Simulation summary

the reaction NH3* → NH2* + H* on Ru(10-15) precovered with 1.2 dmbd per nm², 1.69 nm² cell, dmbd: 2,3-dimethylbutadiene
functional: harmonic transition-state theory on rev-vdW-DF2
remark: this method missed its lab check on clean surfaces' barriers
lg(k_fwd/s⁻¹) at 200 °C: 5.8
lg(k_fwd/s⁻¹) at 300 °C: 6.9
lg(k_fwd/s⁻¹) at 400 °C: 7.6
log10(k_rev/s⁻¹) at 300 °C, per site at unit coverages: 0.2

Ir interstitial in a-In2O3, charge -1, Fermi level at mid-gap, mean over cells' lowest sites
functional: r2SCAN+rVV10 on r2SCAN geometries
remark: not checked against measurements; a learned potential made the glass
dissolution energy relative to bulk Ir: 2.26 eV
solution energy relative to an isolated Ir atom: -5.31 eV

titanium disilicide (Cmcm), diffusion of interstitial vanadium, axes a < c < b
functional: RPBE on r2SCAN geometries
remark: not checked against measurements
migration energy along [100]: 2.19 eV
activation energy for migration within the (010) plane: 2.32 eV
upper bound on the barrier to 3D long-range migration, Em: 3.25 eV
formation energy of the highest transition state for V migration, referenced to bulk V: 4.65 eV

4H-silicon carbide, Be_Si defect, 4H polytype, charge -1, spin 1/2, on the hexagonal site of Si, about Cs symmetry, nucleus: Si with 4 C at 1.85 to 1.90 Å, 1.85 Å from the atom with the most spin, mean of 2 alike
functional: PBEsol on HSE06 geometries
∫(ρ↑ − ρ↓) dV over the atom's Voronoi cell: 0.009 electrons

slab of hexagonal wurtzite Zn0.67Mg0.33O(0001) in contact on both sides with the (0001) surface of short-circuited titanium electrodes, 8 cation planes thick, ordered alloy with zigzag chains of the rarer cation, hcp Ti strained to fit the film, single domain
functional: PBEsol with a finer k-mesh on r2SCAN+rVV10 geometries
remark: the same calculation in HSE06 missed its lab check; an electrode reconstructed; an interface reacted; a band edge is near the Fermi level in r2SCAN+rVV10, so carriers may spill into the film
electron SBH at the interface on the tail side of the polarization vector: -0.56 eV
n-type SBH (polarization into the interface): -0.38 eV
depth of the valence-band maximum below the electrode Fermi level (P away from the interface): 2.17 eV
hole Schottky barrier height with polarization pointing toward the interface: 2.00 eV

Si_W-V_Se defect pair in a free-standing 2H-WSe2 monolayer
functional: r2SCAN+rVV10
stable charge state at midgap Fermi level: 0.00 e

β-Si3N4(0001) with 6.0 NH2 and 6.0 NH per nm², band of the bend of NH bonded to two Si (one mode per cell) at the reacting site after the step N-H* + N-HfCl3* → (N)2HfCl2* + HCl (earlier: HfCl4 binds at N-H and loses Cl as HCl), 1.5 nm² cell
functional: rev-vdW-DF2
remark: not checked against measurements; the product may have lower forms
integrated IR absorption intensity per cell, polarised along the surface normal: 5.1 km/mol

2H-molybdenum diselenide, Sc_Mo defect
functional: HSE06
nearest-neighbour Sc–Se distance, charge state -3: 2.59 Å
Sc displacement from the ideal lattice site, charge state -3: 0.01 Å

hafnium dioxide (Pca21), Al_Hf–V_O, charge 0, spin 1/2, on the O site with 4 Hf at a mean 2.18 Å, about C1 symmetry, nucleus: O with 3 Hf at 2.04 to 2.15 Å, 5.09 Å from the atom with the most spin
functional: DD-PBE0 on HSE06 geometries
remark: the electron may be partly the host's own
a_iso(¹⁷O): -9.86 MHz
¹⁷O dipolar hyperfine coupling T (A∥ = a_iso + 2T): -1.77 MHz
e²qQ/h for ¹⁷O: 2.06 MHz
∫(ρ↑ − ρ↓) dV over the atom's Voronoi cell: 0.012 electrons

CuCl2(001), reaction Cu* + 2 Cl* + 2 H(Me2amd)(g) → Cu vacancy + Cu(Me2amd)2(g) + 2 HCl(g) (Me2amd = N,N'-dimethylacetamidinate) at a top Cu atom (originally bonded to 4 Cl), 1.67 nm² cell
functional: r2SCAN+rVV10
remark: this method missed its lab check on which materials etch; a lower magnetic state may exist
energy of the overall reaction per atom removed: 4.16 eV

bare wurtzite ZnO(10-10), surface O atom (bonded to H and 3 Zn; level with the adsorbate-free surface's top heavy atom) beside reacted HF (split into F (on Zn) and H (on O)), coverage 0.75 per nm²
functional: PBEsol ΔSCF on r2SCAN+rVV10 geometries
remark: its lab check passed, but had no case like this; other products may be lower
O 1s core ionization energy (relative to the vacuum level of the surface with no adsorbate, calibrated using one experimental peak): 537.58 eV
XPS chemical shift of O 1s from the substrate component: 1.96 eV

O interstitial in amorphous Ga-Zn-O (Ga:Zn = 5:1), at a site where it rests at charge 0 as a peroxide ion, with O bonded to Ga at 1.98 Å, Zn at 2.02 Å, and O bonded to Ga at 1.89 Å, Zn at 2.06 Å
functional: HSE06
remark: a learned potential made the glass; not checked against measurements, and a related check on crystals missed; a single hole may be bound too weakly; one site in one model; includes a lasting rearrangement of the glass
effective electron correlation energy (U): -0.85 eV

beta-Ga2O3 (C2/m), Mn on Ga's site, octahedral Ga site, neutral, 4 unpaired electrons, 1e20 defects/cm³
functional: HSE06 (partly with r2SCAN force constants) + T-matrix and Boltzmann transport
remark: the same calculation in r2SCAN missed its lab check; leaves out scattering by the defect's spin or reorientation
mean rate of pure mass-difference scattering of phonons by defects at 1.5 THz: 0.019 ns⁻¹
mean rate of pure mass-difference scattering of phonons by defects at 2 THz: 0.070 ns⁻¹
mean rate of pure mass-difference scattering of phonons by defects at 3 THz: 0.36 ns⁻¹
mean rate of pure mass-difference scattering of phonons by defects at 4 THz: 3.1 ns⁻¹
mean rate of pure mass-difference scattering of phonons by defects at 6 THz: 5.7 ns⁻¹

titanium monocarbide (Fm-3m), Ar_i defect, Ar takes a site of C and pushes that atom out, under 1 bar of Ar, if no compound forms
functional: RPBE on rescaled r2SCAN geometries
remark: not checked against measurements; the lowest interstitial has a host atom off its site, which may take a high barrier to reach
common logarithm of the equilibrium Ar-to-host atom ratio in solid solution at 100 °C: -133.4
common logarithm of the equilibrium Ar-to-host atom ratio in solid solution at 400 °C: -76.6
common logarithm of the equilibrium Ar-to-host atom ratio in solid solution at 800 °C: -50.2

one Si atom on free-standing monolayer h-BN, four-atom hole around one B (that B and its three neighbours removed)
functional: transition-state theory on RPBE-D3(0) on r2SCAN+rVV10 geometries
remark: not checked against measurements; bonds of the sheet break open; only between two bound sites, not for getting free; leaving the opening costs more; rough, by a factor of ten or more; no tunnelling
log₁₀ of the rate in s⁻¹ of crossing the membrane's permeation barrier from the landing site (T = 25 °C): -13.0
log₁₀ of the rate in s⁻¹ of crossing the membrane's permeation barrier from the landing site (T = 400 °C): 1.3

uncovered (110) face of tungsten, Cl atom (bonded to Al, and to W of the surface) of intact adsorbed AlMe2Cl, coverage 0.88 per nm²
functional: r2SCAN on r2SCAN+rVV10 geometries
remark: at best metastable, as a reacted form is lower
Bader charge on Cl in the ground state: -0.75 e
Bader charge of Cl with the core hole (hole charge included): -0.13 e
Bader electrons gained by the adsorbate upon core-hole creation (overestimates the charge transfer): 0.65

zircon-type ZrSiO4, Ga_i defect, in the lowest form on its migration path
functional: PBEsol
remark: not checked against measurements
lowest principal elastic dipole moment at charge +3 and EF = Ev (positive sign: defect expands the lattice): 10.9 eV
intermediate principal value of the force dipole tensor (elastic dipole, positive for dilation of the crystal) in the +3 charge state, EF at the valence band top: 12.8 eV
maximum principal elastic dipole, charge +3, EF − E_VBM = 0 (positive for expansion): 20.0 eV

monoclinic ZrO2 (P21/c), Ti on Zr's site next to a vacancy of O, charge -1, spin 1/2, on the O site with 3 Zr at a mean 2.09 Å, about C1 symmetry, nucleus: Zr with 6 O at 2.04 to 2.29 Å, 3.85 Å from the atom with the most spin
functional: HSE06
remark: not checked against measurements; the sign means little, as η is near 1
quadrupolar coupling constant of ⁹¹Zr: 39.0 MHz
EFG asymmetry parameter η: 0.96

otherwise H-covered Ge(110), reaction GeH3Cl(g) → GeH3* + Cl* (dissociative adsorption) at two bonded surface atoms (bare Ge and bare Ge), 1.36 nm² cell
functional: HSE06-D3(BJ)//r2SCAN+rVV10 with a ωB97M-V cluster correction
remark: r2SCAN+rVV10 missed its lab check on barriers
activation energy with respect to the adsorbed reactant: 0.49 eV
energy of the transition state above the separated reactants: -0.08 eV
reverse activation energy: 2.04 eV
overall kinetic barrier (largest cumulative energy climb between any state and a later one): 0.49 eV

a-InGaZnO4, interstitial H (charge 0; as H on metal; nearest metals Zn at 1.7 Å, In at 2.1 Å, In at 2.7 Å, In at 3.1 Å and Ga at 3.3 Å)
functional: HSE06
remark: not checked against measurements; a learned potential made the glass; the structure isn't a minimum in HSE06
energy relative to the mean of the two neighbouring charge states, positive if this form is never stable, counting only the hydride at -1: 2.41 eV

the first intermediate in the aqueous cleavage of the Si-Si bond of Si(OH)3-SiH2PH2 (a cluster model of phosphorus-doped silicon) by water, 3 further explicit waters, in pure water, associative path; at this point: adduct
functional: ωB97M-V/SMD//B3LYP-D4
WBI(Si–Si_leaving): 0.87
net atomic charge of the silicon centre from intrinsic atomic orbitals: 1.53 e
IAO charge on the leaving Si: 0.27 e

reaction HfCp2(NH)* → HfCp(NH)* + (Cp)* on Hf/N-terminated HfN(100)
functional: rev-vdW-DF2
remark: this method puts whole depositions too far uphill; an adsorbate's ring lies on the surface, and has nearly left its metal
ΔE_rxn (species adsorbed separately): -0.21 eV

α-AlF3(01-12) plus one AlF3 unit, reaction Al* + 3 F* + Htfac(g) → AlF2(tfac)(g) + HF(g) (tfac = trifluoroacetylacetonate) at the added Al atom (originally bonded to 5 F), 1.92 nm² cell
functional: RPBE//r2SCAN+rVV10
remark: r2SCAN+rVV10 missed its lab check on which materials etch
energy of the overall reaction per atom removed: 1.08 eV

initially bare MgO(100), with O replaced by 2 F at 5.7 per nm², recoil ejection of Mg from the surface, kick along the outward normal to the Mg atom, which has 1 Mg-O and 4 Mg-F bonds to the surface and lies 0.16 Å below the highest atom, 1.41 nm² cell at 0 K
functional: r2SCAN
Mg–O distance (bond to the surface, before recoil): 1.97 Å
mean length of its Mg-F bonds to the surface before the kick: 1.94 Å
q(Mg) of the kicked atom (Bader partitioning, before recoil): 1.69 e
average QTAIM charge of the F atoms directly bonded to it before the impulse: -0.87 e
average QTAIM charge of the O atoms directly bonded to it before the impulse: -1.65 e

atomic Cl adsorbed on Co/Si-terminated CoSi(100) precovered with 1.9 (EtCp) per nm², 1.56 nm² cell
functional: r2SCAN+rVV10//rev-vdW-DF2
remark: the same calculation in rev-vdW-DF2 missed its lab check on clean surfaces; the slab's lower magnetic state isn't used; the clean surface's cell may differ in width
ΔE_ads relative to the clean surface (positive = weaker adsorption): -0.07 eV

*CHCHCHCCHCH → *CHCHCCHCCH + *H over Rh(100)
functional: r2SCAN+rVV10//rev-vdW-DF2
remark: the same calculation in rev-vdW-DF2 missed its lab check
barrier height from the adsorbed reactant to the transition state: 0.58 eV

Pb-substituted Si3Ge (P-4m2, 1.04% of Si atoms replaced, dopant density 3.8×10²⁰ cm⁻³), ordered alloy, periodic array of neutral dopants, site beside 2 Si and 2 Ge, at the undoped r2SCAN lattice, site symmetry mm2, no spin-orbit coupling
functional: TASK on r2SCAN geometries
remark: not checked against measurements
calculated band gap of the pristine host: 0.757 eV

otherwise adsorbate-free InSb(110) surface, reaction PH3(g) + Cl* → PH2* + HCl(g) (exchange with a surface group; the molecule's H atom bonds to the surface group's Cl atom, and the rest of the molecule stays on the surface) at a surface In atom, a neighbouring Sb bears H, 1.80 nm² cell
functional: HSE06-D3(BJ)//r2SCAN+rVV10
remark: not checked against measurements; the barrier may be largely the molecule's release from another site; the saddle may be that of another motion
activation energy with respect to the adsorbed reactant: 1.28 eV
energy of the transition state above the separated reactants: 0.30 eV
Ea,rev (from adsorbed products): 0.00 eV
energetic span δE, max(Ej − Ei) with state j after state i, desorption included: 1.88 eV

polar orthorhombic (Pca21) ZrO2 with Sc on 6.25% of the cation sites and V on 6.25% of the cation sites, stress-free, one quasi-random Zr28Sc2V2O64 cell, uniform polarization reversal with the polar and spacer layers swapping roles
functional: r2SCAN
remark: not checked against measurements
activation barrier for ferroelectric switching: 13.0 meV per formula unit
reaction energy of polarization switching, E_final − E_initial, without dopant rearrangement: -3.4 meV per formula unit
Ps along c (ΔP/2): 39.0 μC/cm2

amorphous oxide of In and Zn in the atomic ratio 1:2, O atom (bonded to 4 Zn at 1.95 to 2.01 Å), defect-free, quenched sample 7
functional: r2SCAN with semicore states
remark: such values missed their lab check; a learned potential made the glass
¹⁷O NMR quadrupolar coupling parameter C_Q: 2.66 MHz

HZO (Pc), Al_Zr–Ti_Hf, polar orthorhombic phase, Hf and Zr in alternate (001) planes, charge -2, spin 1/2, about C1 symmetry, nucleus: Zr with 7 O at 2.05 to 2.23 Å, 3.4 Å from the atom with the most spin
functional: HSE06
remark: hardly checked against measurements for such a metal; the isotropic part is numerically unsure by about 3 MHz; the isotropic part lacks core polarization
smallest-magnitude principal value of the ⁹¹Zr hyperfine tensor: -5.71 MHz
zirconium-91 principal hyperfine coupling (intermediate in magnitude): -6.46 MHz
⁹¹Zr hyperfine interaction tensor eigenvalue of greatest magnitude: -6.68 MHz

S incorporated interstitially just under the mixed Si–Ti termination of Ti5Si3(0001), 2.1 S atoms/nm², most stable site up to 2.15 Å deep
functional: rev-vdW-DF2
maximal displacement magnitude among host atoms: 0.18 Å
strain energy in the host matrix: 0.35 eV